Relaxed structures from a DFT study of N on Si's site at the Si core of the Lomer edge dislocation in SiC (F-43m)

They can include metastable forms and reference structures, such as a clean host or a free molecule. Learned potentials proposed many of the starting structures, and made any amorphous part.

The defect in the dipole's cell (C280NSi279, charge +1), relaxed in r2SCAN:
560
Lattice="15.3561 -15.482 -1.5404 15.3562 15.482 1.5401 0 0 12.3218" pbc="T T T"
Si 7.046 -1.018 -0.052
Si 15.314 -13.82 -0.001
C 13.917 -12.652 -0.001
C 16.971 -12.727 -0.002
Si 18.835 -9.453 -0.006
Si 15.748 -9.4 -0.002
Si 12.737 -9.32 0
Si 9.728 -9.21 0
C 20.433 -8.357 -0.003
C 14.275 -8.265 -0.002
C 17.318 -8.313 -0.004
C 8.187 -8.196 0.001
C 11.268 -8.206 0.001
Si 6.647 -5.158 -0.008
Si 9.716 -5.151 -0.011
Si 12.726 -5.065 -0.006
Si 15.729 -4.99 -0.002
Si 18.818 -4.95 -0.002
Si 21.964 -4.879 -0.001
Si 25.12 -4.878 -0.001
C 8.17 -4.149 -0.02
C 5.204 -4.024 -0.028
C 11.18 -4.042 -0.011
C 14.156 -3.904 -0.002
C 17.21 -3.86 -0.002
C 20.336 -3.791 -0.001
C 26.749 -3.79 -0.001
C 23.542 -3.692 -0.001
Si 9.333 -1.024 0.002
Si 4.177 -0.678 0.001
Si 12.192 -0.668 0.002
Si 1.126 -0.583 -0.001
Si 15.245 -0.58 0
Si 18.352 -0.515 -0.001
Si 28.733 -0.515 -0.001
Si 21.548 -0.365 -0.001
Si 25.537 -0.365 -0.001
C 15.067 -14.906 1.539
Si 14.073 -11.564 1.54
Si 17.123 -11.634 1.539
C 18.763 -10.567 1.539
C 15.664 -10.491 1.539
C 12.676 -10.373 1.54
Si 8.185 -7.18 1.538
Si 11.266 -7.18 1.537
Si 14.283 -7.194 1.538
Si 17.327 -7.199 1.539
Si 20.434 -7.206 1.539
Si 23.542 -7.206 1.539
C 6.642 -6.165 1.536
C 9.724 -6.16 1.534
C 12.77 -6.111 1.536
C 15.786 -6.085 1.539
C 18.865 -6.078 1.539
C 21.986 -6.036 1.539
Si 8.185 -3.164 1.532
Si 5.253 -3.006 1.532
Si 11.122 -3.009 1.538
Si 14.039 -2.819 1.539
Si 17.094 -2.758 1.539
Si 20.254 -2.666 1.539
Si 26.831 -2.666 1.539
Si 23.542 -2.537 1.539
C 6.773 -2.038 1.505
C 9.6 -2.04 1.533
C 3.931 -1.756 1.539
C 12.442 -1.754 1.538
C 15.461 -1.668 1.539
C 18.556 -1.611 1.539
C 28.529 -1.611 1.539
C 21.769 -1.481 1.539
C 25.316 -1.48 1.539
Si 6.244 1.437 1.543
Si 10.139 1.442 1.542
Si 3.049 1.596 1.539
Si 13.326 1.602 1.54
Si 16.416 1.664 1.539
Si 19.437 1.758 1.539
Si 27.649 1.758 1.539
Si 22.254 2.084 1.539
Si 24.832 2.084 1.539
C 8.189 2.409 1.54
C 4.787 2.648 1.537
C 11.593 2.658 1.539
C 14.761 2.76 1.539
C 17.814 2.831 1.539
C 20.7 3.048 1.539
C 26.386 3.048 1.539
C 23.543 3.322 1.54
Si 6.623 5.945 1.539
Si 9.753 5.95 1.54
Si 12.902 6.042 1.539
Si 15.984 6.087 1.54
Si 18.993 6.162 1.54
Si 22.001 6.272 1.54
C 8.187 7.111 1.539
C 11.299 7.131 1.539
C 14.418 7.179 1.539
C 17.457 7.221 1.54
C 20.461 7.275 1.541
Si 19.007 10.426 1.527
Si 12.911 10.535 1.539
Si 16.001 10.494 1.539
C 14.519 11.623 1.539
C 17.571 11.578 1.539
Si 15.314 -13.821 3.079
C 13.917 -12.652 3.079
C 16.971 -12.727 3.08
Si 18.834 -9.453 3.083
Si 15.747 -9.398 3.08
Si 12.734 -9.316 3.08
Si 9.727 -9.206 3.079
C 20.433 -8.357 3.08
C 14.273 -8.262 3.08
C 17.317 -8.312 3.082
C 8.186 -8.189 3.079
C 11.264 -8.198 3.079
Si 6.649 -5.153 3.079
Si 9.721 -5.151 3.079
Si 12.731 -5.067 3.079
Si 15.731 -4.99 3.079
Si 18.82 -4.95 3.079
Si 21.965 -4.879 3.079
Si 25.12 -4.878 3.079
C 8.183 -4.159 3.079
C 5.185 -4.044 3.079
C 11.192 -4.05 3.079
C 14.161 -3.905 3.079
C 17.212 -3.861 3.079
C 20.337 -3.791 3.079
C 26.748 -3.79 3.079
C 23.542 -3.693 3.079
Si 7.038 -1.033 3.079
Si 9.336 -1.033 3.079
Si 4.176 -0.675 3.079
Si 12.198 -0.673 3.079
Si 1.123 -0.582 3.079
Si 15.25 -0.581 3.079
Si 18.354 -0.515 3.079
Si 28.732 -0.516 3.079
Si 21.549 -0.365 3.079
Si 25.536 -0.365 3.079
C 5.899 0.377 3.079
C 10.475 0.381 3.079
C 2.8 0.515 3.079
C 13.574 0.519 3.079
C 16.662 0.577 3.079
C 19.759 0.673 3.079
C 27.327 0.673 3.079
C 22.724 1.067 3.079
C 24.362 1.068 3.079
Si 8.188 3.582 3.079
Si 4.911 3.758 3.079
Si 11.467 3.766 3.079
Si 14.609 3.854 3.08
Si 17.658 3.919 3.08
Si 20.609 4.099 3.08
Si 26.478 4.099 3.08
Si 23.543 4.286 3.08
C 6.598 4.782 3.079
C 9.778 4.785 3.079
C 12.971 4.924 3.079
C 16.068 4.996 3.08
C 19.054 5.109 3.081
C 22.013 5.269 3.081
C 25.073 5.27 3.081
Si 11.296 8.281 3.079
Si 14.407 8.291 3.079
Si 17.45 8.295 3.076
Si 20.461 8.3 3.078
C 9.742 9.447 3.079
C 12.865 9.408 3.079
C 15.947 9.403 3.079
C 18.966 9.381 3.073
Si 14.634 12.724 3.079
Si 17.689 12.662 3.08
C 16.268 13.813 3.079
C 15.07 -14.906 4.62
Si 14.075 -11.565 4.619
Si 17.129 -11.638 4.622
C 18.775 -10.581 4.629
C 15.669 -10.493 4.621
C 12.677 -10.373 4.618
Si 8.185 -7.18 4.621
Si 11.266 -7.179 4.622
Si 14.283 -7.194 4.621
Si 17.326 -7.197 4.621
Si 20.435 -7.205 4.62
Si 23.543 -7.205 4.619
C 6.642 -6.165 4.623
C 9.724 -6.16 4.625
C 12.77 -6.11 4.622
C 15.785 -6.083 4.62
C 18.866 -6.077 4.62
C 21.987 -6.036 4.62
Si 8.184 -3.163 4.626
Si 5.253 -3.006 4.627
Si 11.121 -3.009 4.62
Si 14.039 -2.819 4.619
Si 17.094 -2.758 4.619
Si 20.254 -2.666 4.619
Si 26.831 -2.666 4.619
Si 23.542 -2.537 4.619
C 9.6 -2.04 4.625
C 3.931 -1.756 4.62
C 12.441 -1.753 4.62
C 15.461 -1.668 4.62
C 18.556 -1.611 4.619
C 28.529 -1.611 4.619
C 21.769 -1.481 4.619
C 25.316 -1.48 4.619
Si 6.244 1.437 4.616
Si 10.138 1.442 4.616
Si 3.049 1.596 4.62
Si 13.326 1.602 4.619
Si 16.416 1.663 4.619
Si 19.437 1.757 4.619
Si 27.649 1.757 4.619
Si 22.254 2.084 4.619
Si 24.832 2.084 4.619
C 8.189 2.409 4.618
C 4.787 2.648 4.621
C 11.593 2.658 4.619
C 14.761 2.76 4.62
C 17.814 2.83 4.619
C 20.7 3.047 4.619
C 26.386 3.047 4.619
C 23.543 3.321 4.619
Si 6.623 5.945 4.62
Si 9.753 5.95 4.619
Si 12.903 6.042 4.62
Si 15.987 6.091 4.62
Si 18.996 6.166 4.62
Si 22.002 6.275 4.62
C 8.187 7.111 4.62
C 11.299 7.131 4.62
C 14.419 7.18 4.62
C 17.462 7.228 4.62
C 20.463 7.281 4.62
Si 19.002 10.42 4.619
Si 12.91 10.535 4.619
Si 16 10.495 4.619
C 14.518 11.623 4.619
C 17.569 11.579 4.619
C 6.772 -2.038 4.653
Si 15.322 -13.821 6.159
C 13.923 -12.653 6.16
C 16.986 -12.733 6.162
Si 18.836 -9.451 6.162
Si 15.75 -9.399 6.16
Si 12.738 -9.32 6.159
Si 9.729 -9.21 6.158
C 20.435 -8.357 6.161
C 14.276 -8.265 6.16
C 17.318 -8.311 6.161
C 8.187 -8.196 6.158
C 11.268 -8.206 6.158
Si 6.647 -5.158 6.167
Si 9.716 -5.15 6.169
Si 12.725 -5.065 6.164
Si 15.728 -4.989 6.16
Si 18.819 -4.949 6.16
Si 21.964 -4.879 6.16
Si 25.12 -4.878 6.16
C 8.17 -4.149 6.178
C 5.204 -4.024 6.186
C 11.18 -4.042 6.169
C 14.156 -3.903 6.16
C 17.21 -3.86 6.16
C 20.336 -3.791 6.16
C 26.749 -3.79 6.16
C 23.542 -3.692 6.16
Si 7.046 -1.019 6.211
Si 9.332 -1.024 6.156
Si 4.177 -0.678 6.158
Si 12.192 -0.668 6.157
Si 1.126 -0.583 6.159
Si 15.245 -0.58 6.159
Si 18.352 -0.515 6.159
Si 28.733 -0.515 6.159
Si 21.548 -0.365 6.159
Si 25.537 -0.365 6.159
C 5.904 0.377 6.157
C 10.469 0.386 6.162
C 2.804 0.513 6.161
C 13.569 0.519 6.16
C 16.659 0.577 6.16
C 19.758 0.673 6.16
C 27.328 0.673 6.16
C 22.724 1.067 6.16
C 24.362 1.067 6.16
Si 8.189 3.585 6.154
Si 4.928 3.737 6.17
Si 11.465 3.764 6.16
Si 14.606 3.853 6.159
Si 17.657 3.919 6.159
Si 20.608 4.098 6.159
Si 26.479 4.099 6.159
Si 23.543 4.285 6.159
C 6.601 4.778 6.162
C 9.778 4.785 6.159
C 12.969 4.922 6.161
C 16.067 4.995 6.159
C 19.054 5.109 6.159
C 22.013 5.269 6.158
C 25.074 5.269 6.158
Si 11.296 8.281 6.16
Si 14.407 8.291 6.16
Si 17.451 8.295 6.163
Si 20.461 8.3 6.161
C 9.742 9.448 6.16
C 12.865 9.409 6.16
C 15.947 9.403 6.16
C 18.966 9.381 6.166
Si 14.634 12.724 6.16
Si 17.689 12.662 6.159
C 16.268 13.813 6.16
C 15.086 -14.906 7.7
Si 14.078 -11.565 7.7
Si 17.133 -11.638 7.7
C 18.777 -10.578 7.7
C 15.671 -10.494 7.7
C 12.679 -10.375 7.699
Si 8.186 -7.191 7.699
Si 11.271 -7.19 7.698
Si 14.285 -7.196 7.7
Si 17.327 -7.196 7.7
Si 20.436 -7.205 7.7
Si 23.543 -7.205 7.7
C 6.64 -6.181 7.698
C 9.731 -6.178 7.698
C 12.772 -6.115 7.7
C 15.785 -6.083 7.7
C 18.866 -6.076 7.7
C 21.987 -6.035 7.7
Si 8.175 -3.176 7.733
Si 5.26 -2.99 7.744
Si 11.102 -3.004 7.711
Si 14.031 -2.821 7.699
Si 17.09 -2.758 7.7
Si 20.252 -2.666 7.7
Si 26.831 -2.666 7.7
Si 23.542 -2.537 7.7
C 9.56 -2.021 7.722
C 3.93 -1.762 7.699
C 12.422 -1.753 7.699
C 15.45 -1.667 7.7
C 18.551 -1.611 7.7
C 28.532 -1.611 7.7
C 21.767 -1.48 7.7
C 25.317 -1.48 7.7
Si 6.311 1.379 7.705
Si 10.1 1.46 7.687
Si 3.068 1.587 7.703
Si 13.311 1.604 7.697
Si 16.41 1.664 7.699
Si 19.435 1.758 7.699
Si 27.652 1.758 7.699
Si 22.254 2.084 7.699
Si 24.833 2.084 7.699
C 8.202 2.404 7.692
C 4.825 2.599 7.728
C 11.579 2.653 7.702
C 14.753 2.758 7.7
C 17.81 2.83 7.7
C 20.699 3.047 7.699
C 26.388 3.047 7.699
C 23.544 3.321 7.699
Si 6.626 5.946 7.7
Si 9.752 5.95 7.699
Si 12.902 6.042 7.7
Si 15.984 6.087 7.699
Si 18.993 6.162 7.699
Si 22.002 6.272 7.699
C 8.188 7.112 7.7
C 11.298 7.13 7.7
C 14.417 7.179 7.7
C 17.457 7.221 7.699
C 20.461 7.275 7.698
Si 19.008 10.427 7.712
Si 12.911 10.535 7.7
Si 16.001 10.494 7.7
C 14.519 11.623 7.7
C 17.571 11.579 7.7
C 6.798 -1.963 7.892
Si 15.322 -13.821 9.24
C 13.923 -12.654 9.24
C 16.986 -12.733 9.238
Si 18.836 -9.452 9.237
Si 15.75 -9.4 9.239
Si 12.738 -9.321 9.24
Si 9.729 -9.211 9.24
C 20.435 -8.357 9.239
C 14.277 -8.265 9.24
C 17.318 -8.311 9.239
C 8.187 -8.198 9.24
C 11.269 -8.207 9.24
Si 6.644 -5.179 9.24
Si 9.728 -5.177 9.24
Si 12.729 -5.07 9.24
Si 15.728 -4.99 9.24
Si 18.818 -4.949 9.24
Si 21.964 -4.879 9.24
Si 25.12 -4.878 9.24
C 8.187 -4.199 9.24
C 5.177 -4.069 9.24
C 11.182 -4.053 9.24
C 14.154 -3.903 9.24
C 17.208 -3.859 9.24
C 20.335 -3.79 9.24
C 26.748 -3.79 9.24
C 23.542 -3.692 9.24
N 7.051 -1.117 9.24
Si 9.241 -1.057 9.24
Si 4.213 -0.711 9.24
Si 12.167 -0.69 9.24
Si 1.14 -0.589 9.24
Si 15.233 -0.583 9.24
Si 18.347 -0.515 9.24
Si 28.738 -0.516 9.24
Si 21.547 -0.365 9.24
Si 25.538 -0.365 9.24
C 6.093 0.148 9.24
C 10.324 0.397 9.24
C 2.85 0.507 9.24
C 13.53 0.522 9.24
C 16.646 0.579 9.24
C 19.753 0.673 9.24
C 27.334 0.674 9.24
C 22.724 1.067 9.24
C 24.363 1.068 9.24
Si 8.193 3.582 9.24
Si 4.929 3.741 9.24
Si 11.463 3.765 9.24
Si 14.604 3.853 9.24
Si 17.655 3.918 9.24
Si 20.607 4.098 9.24
Si 26.48 4.098 9.24
Si 23.544 4.285 9.24
C 6.605 4.777 9.24
C 9.777 4.784 9.24
C 12.967 4.922 9.24
C 16.065 4.994 9.24
C 19.053 5.108 9.239
C 22.013 5.268 9.239
C 25.075 5.268 9.239
Si 11.295 8.281 9.24
Si 14.405 8.29 9.24
Si 17.444 8.287 9.239
Si 20.457 8.29 9.239
C 9.742 9.448 9.24
C 12.864 9.408 9.24
C 15.945 9.401 9.24
C 18.957 9.366 9.239
Si 14.636 12.724 9.24
Si 17.688 12.657 9.239
C 16.272 13.812 9.24
C 6.798 -1.963 10.588
Si 8.176 -3.177 10.747
Si 5.26 -2.99 10.736
C 15.07 -14.906 10.78
Si 14.076 -11.566 10.78
Si 17.13 -11.638 10.777
C 18.775 -10.582 10.77
C 15.67 -10.494 10.779
C 12.678 -10.375 10.781
Si 8.186 -7.191 10.781
Si 11.271 -7.19 10.782
Si 14.285 -7.196 10.78
Si 17.326 -7.197 10.779
Si 20.435 -7.205 10.78
Si 23.543 -7.205 10.78
C 6.64 -6.181 10.782
C 9.731 -6.178 10.782
C 12.772 -6.115 10.779
C 15.785 -6.084 10.78
C 18.865 -6.077 10.78
C 21.987 -6.036 10.78
Si 11.102 -3.004 10.769
Si 14.031 -2.821 10.781
Si 17.09 -2.758 10.78
Si 20.252 -2.666 10.78
Si 26.831 -2.666 10.78
Si 23.542 -2.537 10.78
C 9.56 -2.021 10.758
C 3.93 -1.762 10.782
C 12.422 -1.753 10.781
C 15.45 -1.667 10.78
C 18.551 -1.61 10.78
C 28.531 -1.611 10.78
C 21.767 -1.48 10.78
C 25.317 -1.48 10.78
Si 6.312 1.38 10.776
Si 10.101 1.46 10.793
Si 3.068 1.587 10.777
Si 13.311 1.604 10.783
Si 16.41 1.664 10.781
Si 19.435 1.758 10.78
Si 27.653 1.758 10.78
Si 22.254 2.084 10.78
Si 24.833 2.084 10.78
C 8.202 2.403 10.789
C 4.825 2.599 10.752
C 11.579 2.653 10.778
C 14.752 2.757 10.779
C 17.81 2.83 10.78
C 20.699 3.047 10.78
C 26.389 3.047 10.78
C 23.544 3.321 10.78
Si 6.626 5.945 10.78
Si 9.752 5.95 10.781
Si 12.902 6.041 10.78
Si 15.983 6.087 10.78
Si 18.992 6.161 10.78
Si 22.001 6.27 10.78
C 8.188 7.111 10.78
C 11.298 7.13 10.78
C 14.417 7.179 10.78
C 17.456 7.22 10.78
C 20.46 7.273 10.78
Si 18.991 10.405 10.78
Si 12.91 10.535 10.78
Si 15.997 10.492 10.78
C 14.518 11.623 10.78
C 17.568 11.575 10.78
C 5.905 0.377 12.324
C 10.469 0.386 12.318
C 2.804 0.513 12.32
C 13.569 0.52 12.32
C 16.659 0.578 12.32
C 19.758 0.673 12.32
C 27.328 0.673 12.32
C 22.724 1.068 12.32
C 24.362 1.068 12.321
Si 8.189 3.585 12.326
Si 4.928 3.736 12.31
Si 11.464 3.764 12.321
Si 14.606 3.852 12.32
Si 17.656 3.918 12.321
Si 20.608 4.098 12.321
Si 26.479 4.098 12.321
Si 23.544 4.285 12.321
C 6.601 4.778 12.319
C 9.777 4.785 12.321
C 12.968 4.922 12.32
C 16.066 4.994 12.32
C 19.053 5.108 12.321
C 22.013 5.268 12.321
C 25.074 5.269 12.321
Si 11.295 8.281 12.321
Si 14.405 8.29 12.321
Si 17.444 8.287 12.322
Si 20.457 8.29 12.322
C 9.742 9.448 12.321
C 12.864 9.408 12.321
C 15.945 9.401 12.321
C 18.957 9.366 12.321
Si 14.635 12.724 12.32
Si 17.688 12.657 12.322
C 16.272 13.812 12.321
